DFT results

Within MACE-MPA-0 (machine-learned potential), trigonal HfZrCTe (P-3m1) is found to have a G_VRH of 87.20 GPa, an aggregate Young's modulus Y (VRH) of 220.8 GPa, an elastic stiffness coefficient c11 of 250.7 GPa, an elastic stiffness coefficient c12 of 90.97 GPa, an elastic stiffness coefficient c13 of 112.7 GPa and an elastic stiffness coefficient c33 of 290.3 GPa.